Simulation summary

We ran DFT (PBEsol) on a Mn atom occupying a Ti lattice site in NiCo2TiSi5 (P3m1) (1 of 4 replaced) and found that its lattice parameter along the a axis is 3.778 Å, its c is 9.444 Å, its average distance from the impurity site to the 10 nearest atoms is 2.533 Å and its volume change per atom is -1.126 %.